We ran ωB97M-V/SMD//B3LYP-D4 on the fourth transition state in the aqueous oxidation of the Si-Si bond of Si(SiH3)F2-SiH3 (a cluster model of silicon) by HO2⁻ (1 further explicit water, etchant at 1 mol/L, multistep oxidation; at this point: 2 Si-O bonds form, Si-Si breaks, O-O breaks and H transfer) and found that its Si-Si Wiberg bond order (bond to the leaving group) is 0.67, its intrinsic atomic orbital charge on the central Si is 1.32 e and its intrinsic atomic orbital charge on the leaving Si is 0.27 e.